DFT results

DFT-HSE06 predicts that Ce_La in orthorhombic lanthanum yttrium oxide (#62) (1 out of 8) has a computed energy of the lowest unoccupied state relative to the highest occupied state of 4.053 eV, a cell spin magnetic moment of 1 Bohr magnetons and a maximum local spin moment of 0.979 Bohr magnetons.
DFT-PBEsol gives Ta5Te4 (I4/m) a volume of 21.0 Å3/atom.
DFT-PBEsol gives neutral Sb_Ga (site 1 of 3) in As4 Ga3 In3 Sb2 (#25) (24 atoms per supercell, pure elements as reference) an E_f of 1.74 eV.
DFT-r2SCAN predicts that a neutral vanadium antisite on the molybdenum site in Fe1 Mo1 V6 (#200) (32 atoms per supercell, pure elements as reference) has an E_f of -0.17 eV.
DFT-HSE06 predicts that neutral O_i in AgF3 (silver trifluoride) (#204) (F-rich limit, 32-atom supercell) (remark: doubtful: it includes the strain energy of another functional's geometry) has an E_f of 1.71 eV.
rVV10 gives MgV2Cl6 (C2/m) (remark: not the ground state; without LO-TO splitting) a highest Γ-point phonon frequency of 312 1/cm.
r2SCAN+D3(BJ) predicts that a two-dimensional structure of C2 Ca1 F6 O6 S2 (#148) (layer number N = 1) (remark: doubtful) has a hole effective mass (harmonic mean over directions) of 4.187 m0.
r2SCAN+SOC gives the (100) surface of YRh2B2C (I4/mmm) (7.5 Å film) (remark: doubtful: it includes the strain energy of another functional's geometry) an E_surf of 2.01 J/m².
MS-PBEl predicts that Si substituting for C in Y2CS (R-3m) (1 in 7) has a computed energy of the lowest unoccupied state relative to the highest occupied state of 0.000 eV.
DFT-r2SCAN gives neutral V_As (next to 3 Al and 1 Ga) in Al3 As2 Ga3 N4 (#156) (36-atom simulation cell) a mean outward relaxation of the nearest neighbours around the defect of -0.380 Å and a max. displacement of host atoms of 0.452 Å.
DFT-PBEsol gives Bi_Mg (4-fold site) in Mg4 Rb1 Sb3 (#166) (1 out of 16) an energy of substitution of 1.83 eV.
WC gives B4 Ru1 W1 (#187) an electronic density of states near the Fermi level (within about 0.4 eV) of 0.309 states/eV per atom.
rMS-RPBEl gives a neutral N interstitial in Y2RhGa6 (P-3) (27-atom cell) an electronic density of states near the Fermi level (within about 0.4 eV) of 0.413 states/eV per atom.
DFT-PBEsol gives Ag2 Al3 Cu2 (#160) an electronic density of states near the Fermi level (within about 0.4 eV) of 0.280 states/eV per atom.
vdW-DF3-opt2 predicts that neutral V_Ag in Ag1 Rh2 Sc3 (#123) (24-atom simulation cell) has an electronic density of states near the Fermi level (within about 0.4 eV) of 0.709 states/eV per atom.
revTPSS predicts that the (100) surface of SrMg2Ir2 (I4/mmm) (13.1 Å film) (remark: doubtful: it includes the strain energy of another functional's geometry) has an E_surf of 1.32 J/m².
DFT-PBEsol gives Cu1 Ir2 Ni1 Ti12 (#202) a formation enthalpy of -0.36 eV per atom.
BEEF-vdW predicts that a (110) film of Ba3Pd2Ge4 (about 8 Å thick (on the ordered crystal's own axes)) has a work function Φ of 3.34 eV.
DFT-r2SCAN predicts that the Ga1 La6 Sb2(10-10) surface (#189) (22.1-Å-thick slab) has a computed energy band gap of 0.00 eV.
HISS predicts that Ca1 O4 Ru1 (#80) has a computed energy of the lowest unoccupied state relative to the highest occupied state of 2.947 eV and a maximum local spin moment of 1.036 Bohr magnetons.
DFT-PBEsol gives Li8Te3SeO16 (P2) a Te–neighbour distance averaged over the 6 closest atoms of 1.960 Å and a Se–neighbour distance averaged over the 6 closest atoms of 1.851 Å.
In the lab, undoped In2Ge2O7 (C2/m) shows a band gap of 4.43 eV. DFT-PBEsol predicts that As_O (4-fold site) in In2Ge2O7 (indium germanate) (#227) (1 out of 28) has a computed widest band gap in the vicinity of the Fermi level of 0.332 eV and a computed energy of the lowest unoccupied state relative to the highest occupied state of 0.231 eV.
DFT-HSE06 gives Al2 Ge1 Mg1 N4 (#38) a strong-absorption onset (α = 10 μm⁻¹) of 5.084 eV, a reflectance R at λ = 589 nm of 13.03 %, a refractive index at 589 nm of 2.130, an imaginary part of the refractive index at 589 nm of 0.000, a refractive index at 193 nm of 2.592 and an imaginary part of the refractive index at 193 nm of 0.366.
r2SCAN+D3(BJ)+SOC gives Se6 V1 Zr2 (#148) a magnetization M of 0.13 μ_B/atom.
DFT (LDA) gives In_Sn in TlSnCl3 (thallium tin trichloride) (#161) (1 out of 6) (remark: doubtful: the moment doesn't fit the electron count, so bands are partly filled on this k-mesh) a cell spin magnetic moment of 0.556 Bohr magnetons and a maximum local spin moment of 0.258 Bohr magnetons.
DFT-PBEsol gives Eu1 In2 O4 (#12) a computed energy band gap of 0.00 eV.
TM gives neutral C_i in Mo1 Nb1 Ta6 (#65) (32 atoms per supercell, pure elements as reference) (remark: doubtful: it includes the strain energy of another functional's geometry) an E_f of -1.19 eV.
DFT-r2SCAN predicts that TaW2Mo (Immm) has an electronic density of states near the Fermi level (within about 0.2 eV) of 0.385 states/eV per atom and an average band velocity magnitude at EF of 7.825 10⁵ m/s.
DFT-r2SCAN predicts that Ca3 Hf1 O8 Sr3 (#12) has a Debye temperature from elastic constants of 482.3 K.
r2SCAN+D4 gives the (1 0 0) surface of ferruccite (sodium fluoroborate) (6.8-Å-thick slab) an ionization potential (IP) of 9.93 eV.
LDA+U predicts that Cl3 Cs2 Cu1 I3 Mn1 (#42) has a maximum local spin moment of 4.430 Bohr magnetons.
DFT-r2SCAN predicts that Co1 Fe6 Pt1 (#123) has a magnetization M of 2.42 μ_B/atom.